Calculated properties

Within SevenNet-l3i5 (machine-learned potential), Cr$_{5}$InV$_{6}$ (#71) is found to have a heat of formation of 0.00 eV/atom.
Within Stillinger-Weber (force field), ordered Cd$_{0.25}$Zn$_{0.5}$Hg$_{0.25}$S$_{0.75}$Se$_{0.25}$ (#1) is found to have a bulk modulus B of 71 GPa.
V13Cr3 (Amm2) was studied in TM, where its mean density of states in a window of roughly ±0.4 eV centred on E$_{F}$ equals 1.399 states/eV per atom.
AuCa$_{2}$Pt (#38) was studied in PBEsol, where its cell volume per atom equals 23.2 Å³ per atom.
ordered Cd$_{0.625}$Hg$_{0.375}$Se$_{0.5}$Te$_{0.5}$ (#6) was studied in r2SCAN, where its a equals 7.361 Å, its unit-cell parameter b equals 4.505 Å and its c equals 15.53 Å.
Mo replacing Ta in M'-O$_{4}$TaY (site fraction 1/4) was studied in r2SCAN+D3(BJ)-ATM (remark: doubtful: it includes the strain energy of another functional's geometry), where its energy of substitution equals 3.92 eV.
Pt replacing Ge in hexagonal GeSb$_{4}$Te$_{7}$ (#164) (site fraction 1/4) was studied in HSE06 (remark: doubtful: it includes the strain energy of another functional's geometry), where its energy of substitution equals 0.34 eV.
Within PBEsol, Hf replacing Ta in MoN$_{5}$Ta$_{2}$W$_{2}$ (#187) (site fraction 1/8) (remark: doubtful: the cells may differ in a second way, such as a distortion that only some of them made, so their differences needn't come from the stated change) is found to have a mean density of states in a window of roughly ±0.4 eV centred on E$_{F}$ of 0.314 states/eV per atom.